When one F atom replacing one O atom in amorphous In-Ga-Zn oxide (In:Ga:Zn atomic ratio 2:1:2) (charge +1, as a fluoride ion, with F bonded to Ga at 1.85 Å, In at 2.45 Å, In at 2.49 Å, In at 2.52 Å) is calculated with DFT-r2SCAN (remark: a learned potential made the glass), the highest harmonic frequency from a partial Hessian of the defect atoms only is 483 cm-1 and the Bader charge q_Bader of that F is -0.80 e.
We ran DFT-r2SCAN on O interstitial in an amorphous In-Ga mixed oxide (In:Ga = 2:1 by moles of metal) (charge -2, as an oxide ion, with O bonded to Ga at 1.96 Å, In at 2.05 Å, In at 2.16 Å, In at 2.26 Å) (remark: a learned potential made the glass) and found that its highest harmonic frequency from a partial Hessian of the defect atoms only is 617 cm-1 and its Bader charge q_Bader of that O is -1.28 e.
We ran DFT-r2SCAN on a substitutional fluorine impurity (F_O) in low-density (5.53 g cm⁻³) amorphous InGaZnO4 (defect charge +1, fluoride anion with one Zn–F bond of 2.07 Å and two In–F bonds of 2.16 and 2.55 Å) (remark: a learned potential made the glass) and found that its highest harmonic frequency from a partial Hessian of the defect atoms only is 391 cm-1 and its Bader charge q_Bader of that F is -0.80 e.
When interstitial fluorine in amorphous indium gallium zinc oxide (In:Ga:Zn = 1:3:6) (fluorine incorporated as fluoride, binding three zinc atoms at 2.06, 2.10 and 2.23 Å, defect charge -1) is calculated with DFT-r2SCAN (remark: a learned potential made the glass), the highest harmonic frequency from a partial Hessian of the defect atoms only is 357 cm-1 and the Bader charge q_Bader of that F is -0.81 e.
We ran DFT-r2SCAN on interstitial oxygen in amorphous indium gallium zinc oxide (In:Ga:Zn = 4:1:1) (charge -2, as an oxide ion, with O bonded to In at 2.06 Å, In at 2.16 Å, In at 2.16 Å, In at 2.38 Å) (remark: a learned potential made the glass) and found that its highest harmonic frequency from a partial Hessian of the defect atoms only is 600 cm-1 and its Bader charge q_Bader of that O is -1.30 e.
When interstitial chlorine in amorphous indium gallium zinc oxide (In:Ga:Zn = 3:1:1) (charge -1, as a chloride ion, with Cl bonded to In at 2.62 Å, In at 2.80 Å) is calculated with DFT-r2SCAN (remark: a learned potential made the glass), the highest harmonic frequency from a partial Hessian of the defect atoms only is 233 cm-1 and the Bader charge q_Bader of that Cl is -0.69 e.
When O interstitial defect in amorphous In2O3 (charge -2, as an oxide ion, with O bonded to In at 2.13 Å, In at 2.17 Å, In at 2.20 Å, In at 2.21 Å) is calculated with DFT-r2SCAN (remark: a learned potential made the glass), the highest harmonic frequency from a partial Hessian of the defect atoms only is 544 cm-1 and the Bader charge q_Bader of that O is -1.31 e.
We ran DFT-r2SCAN on one Cl atom replacing one O atom in amorphous In-Ga-Zn oxide (In:Ga:Zn atomic ratio 1:2:1) (charge -1, as a chloride ion, with two electrons trapped near it, with Cl bonded to Zn at 2.33 Å, Ga at 2.48 Å) (remark: a learned potential made the glass) and found that its highest harmonic frequency from a partial Hessian of the defect atoms only is 250 cm-1 and its Bader charge q_Bader of that Cl is -0.67 e.
We ran DFT-r2SCAN on substitutional F at the O site in amorphous Ga2O3 (fluorine incorporated as fluoride, binding three gallium atoms at 1.92, 2.17 and 2.23 Å, defect charge +1) (remark: a learned potential made the glass) and found that its highest harmonic frequency from a partial Hessian of the defect atoms only is 412 cm-1 and its Bader charge q_Bader of that F is -0.80 e.
We ran DFT-r2SCAN on O interstitial in an amorphous In-Zn mixed oxide (In:Zn = 1:1 by moles of metal) (charge -2, as an oxide ion, with O bonded to Zn at 1.99 Å, In at 2.14 Å, In at 2.33 Å, In at 2.40 Å) (remark: a learned potential made the glass) and found that its highest harmonic frequency from a partial Hessian of the defect atoms only is 461 cm-1 and its Bader charge q_Bader of that O is -1.30 e.
We ran DFT-r2SCAN on interstitial O in amorphous In-Ga-Zn oxide (In:Ga:Zn = 5:1:3) (charge -2, as an oxide ion, with O bonded to Ga at 1.91 Å, Zn at 1.99 Å, Zn at 2.08 Å, In at 2.30 Å) (remark: a learned potential made the glass) and found that its highest harmonic frequency from a partial Hessian of the defect atoms only is 548 cm-1 and its Bader charge q_Bader of that O is -1.28 e.
We ran DFT-r2SCAN on O interstitial in an amorphous In-Ga mixed oxide (In:Ga = 1:5 by moles of metal) (charge -2, as an oxide ion, with O bonded to Ga at 1.91 Å, Ga at 1.91 Å, In at 2.04 Å) (remark: a learned potential made the glass) and found that its highest harmonic frequency from a partial Hessian of the defect atoms only is 673 cm-1 and its Bader charge q_Bader of that O is -1.30 e.